Computed values

At the r2SCAN meta-GGA level, V$_{Se}^{×}$ in GaSe$_2$ (P$\bar{1}$) shows a change of the net moment by a vacancy of 0.00 μB.
At the RPBE level, the (010) surface plane of AgGeSiP$_3$ (Cm) shows an adsorption energy of O by RPBE of 0.16 eV, an adsorption energy of CO by RPBE of -0.22 eV and an adsorption energy of O less that of CO by RPBE of 0.38 eV.
According to r2SCAN meta-GGA, the dilute limit of H doping in Hf$_3$Al$_3$C$_5$ (P6$_3$/mmc) has a heat of solution of H on C's site of 1.43 eV, a heat of solution of H on C's site at saturation of 1.70 eV and a change of volume by one atom of H on C's site of -0.7 Å³.
According to r²SCAN+rVV10, xenon fluoride nitrate (P2$_1$/c) has a net moment of 0.00 μB per atom.
At the r²SCAN+rVV10 level, La$_4$Bi$_2$O (I4/mmm) shows a shear modulus of 30 GPa and a Young's modulus of 78 GPa.
According to r2SCAN meta-GGA, CaCrF$_4$ (I4/mcm) (remark: the magnetic order is undecided) has a largest atomic moment of 3.06 μB, a magnetisation of 0.60 T and a lead of parallel spins over the best other order of 0.0 meV per magnetic atom.
At the r2SCAN meta-GGA level, FeCo$_6$ (R$\bar{3}$m) shows a bulk modulus of 204 GPa.
At the r2SCAN meta-GGA level, UNi8 (I4/mmm) shows a bulk modulus of 211 GPa.
At the r2SCAN meta-GGA level, CeCuGe (P6$_3$/mmc) shows an energy of formation of -0.70 eV per atom.
At the the study of a defect in DD-RSH-CAM (with r²SCAN's lattice and size correction) level, Mg$_{Bi}$ in La$_4$Bi$_2$O$_9$ (P1) shows a defect's donor level by DD-RSH-CAM, below the conduction-band bottom of 3.05 eV, a defect's acceptor level by DD-RSH-CAM, above the valence-band top of 1.63 eV and a defect's deepest level by DD-RSH-CAM, from the nearer band edge of 1.63 eV.
According to r²SCAN+rVV10, the (01$\bar{1}$) surface plane of Hg$_8$Cd$_3$TiTe$_{12}$ (P1) (remark: perhaps lowered by a distortion) has a surface energy of 0.34 J/m².
At the r²SCAN+rVV10 level, ZrSnO4 (P2/c) shows a volume of 12.1 Å³ per atom.